DFT results

## AlN(0001) with Al on-top site coverages θ(OH) = 0.75 and θ(H2O) = 0.25, band of the Al-O stretch of OH2 bonded to Al (mixed with the motion of the slab's own bonds; 2 modes per cell), 1.0 nm² cell
rev-vdW-DF2 results
remark: not checked against measurements; the slab has an unscreened polarization field
infrared intensity (per cell, field normal to the surface): 3.3 km/mol

## hydroxylated monoclinic HfO2(-111) slab carrying 2.3 bridging and 2.3 terminal OH groups per square nanometer, band of the O-H stretch of hydrogen-bonded OH bonded to two Hf (one mode per cell) at the reacting site after the step O-H* + SiMe2(NMe2)2 → O-SiMe2(NMe2)* + HNMe2, 1.3 nm² cell
GGA-PBEsol results
remark: not checked against measurements; the product may have lower forms; rough, from few k-points
infrared intensity (per cell, summed over both in-plane directions): 890 km/mol

## α-cristobalite SiO2(101) with 4.9 single silanols per nm², band of the C-C stretch of CH bonded to two C (mixed with the bend of CH bonded to two C; skeletal bend at Si bonded to C and three O; the 3rd highest in wavenumber of 4 such; one mode per cell) at the reacting site after the step O-H* + SiPh(OMe)3 → O-SiPh(OMe)2* + MeOH, 1.6 nm² cell
GGA-PBEsol results
remark: not checked against measurements; the product may have lower forms; rough, from few k-points
infrared intensity (per cell, summed over both in-plane directions): 1.8 km/mol

## Si(001)-2×1 without spectator adsorbates, band of the bend of GeH bonded to Ge and two Si (2 modes per cell) at the reacting site before the step Cl* + H* → HCl(g) (at the two atoms of one dimer (Ge-Cl and Ge-H)), 2.4 nm² cell
r2SCAN+rVV10 results
remark: not checked against measurements; this method's intensities are noisy on Si and Ge, and weak ones by twofold or more
infrared intensity (per cell, field normal to the surface): 0.0 km/mol

## (0001)-oriented β-Si3N4 with 6.0 NH2 and 6.0 NH surface species per nm², band of the symmetric N-C stretch of CH3 bonded to N (mixed with the rock of CH3 bonded to N; one mode per cell) at the reacting site after the step N-H* + SiMe2(NMe2)2 → N-SiMe2(NMe2)* + HNMe2, 1.5 nm² cell
r2SCAN+rVV10 results
remark: not checked against measurements; the product may have lower forms
infrared intensity (per cell, field normal to the surface): 13 km/mol

## fully passivated Ge(100)-2×1 with one OH on each dimer atom along one side of the row and one H on each along the other, band of the bend of GeH bonded to three Ge (2 modes per cell) at the reacting site before the step O-H* + Hf(NMe2)4 → O-Hf(NMe2)3* + HNMe2, 1.3 nm² cell
GGA-PBEsol results
remark: not checked against measurements
infrared intensity (per cell, field normal to the surface): 0.4 km/mol

## fluorinated monoclinic ZrO2(-111), with 18.0 F per nm², band of the antisymmetric Zr-F stretch of F bonded to three Zr (mixed with the Zr-F stretch of F bonded to two Zr; 3 modes per cell), 1.3 nm² cell
r2SCAN+rVV10 results
remark: not checked against measurements
infrared intensity (per cell, field normal to the surface): 4.8 km/mol

## hydroxylated bixbyite-type In2O3(111) (3.4 bridging OH nm⁻²), band of the Si-O stretch of O bonded to two In and Si (one mode per cell) at the reacting site after the step O-H* + SiMe3(NMe2) → O-SiMe3* + HNMe2, 1.8 nm² cell
r2SCAN+rVV10 results
remark: not checked against measurements; noisy force constants; the product may have lower forms
infrared intensity (per cell, field normal to the surface): 180 km/mol